crystal, symmetry, functional, net moment [μB/atom]
chalcopyrite beryllium silicon nitride, -, HSE06, 0.00
orthorhombic KInI4, "I222, orthorhombic", r²SCAN, 0.00
triclinic Nb3WO8, "P1, triclinic", r²SCAN, 0.05
Li2PaF7, R3m, r²SCAN, 0.00
monoclinic S2O3Br3, "C2, monoclinic", r2SCAN+D4, 0.00
tetragonal cesium hexafluorotantalate (CsTaF6), "P42/mcm, tetragonal", r²SCAN, 0.00
SrLa4Bi4Te, I4/mmm, r²SCAN, 0.00
tetragonal Li2ReO3, "P4/mmm, tetragonal", r²SCAN, 0.00
monoclinic AgPSe3, "C2/m, monoclinic", r2SCAN+rVV10, 0.00
tetragonal Bi4Th3O8S4, "I4/mmm, tetragonal", r2SCAN+rVV10, 0.00
hexagonal YHTe, "P-6m2, hexagonal", GGA-PBE, 0.00
MgO, Fm-3m, r²SCAN, 0.00
orthorhombic W2MoO9, "Cmm2, orthorhombic", r²SCAN, 0.00
C3H3N3, R-3c, r2SCAN+rVV10, 0.00
hcp Ge, P63/mmc, r²SCAN, 0.00
triclinic Cs2CuO3, "P-1, triclinic", r2SCAN+rVV10, 0.00
rhombohedral calcium magnesium tungstate (Ca2MgWO6), "R3, rhombohedral", r²SCAN, 0.00
triclinic Na4FeO5, "P-1, triclinic", r2SCAN+U, 0.00
RaCa2Bi2, Pnma, r2SCAN+rVV10, 0.00
tetragonal CaEuSi4, "I-4m2, tetragonal", r²SCAN, 0.00
tetragonal ordered Cs0.5Na0.5MnP, "P4mm, tetragonal", r2SCAN+rVV10, 0.00
α-CeAl3, P63/mmc, GGA-PBE, 0.13
monoclinic Sr2RhTaO6, "P21/c, monoclinic", GGA-PBE, 0.00
VRe3, Pm-3n, r²SCAN, 0.00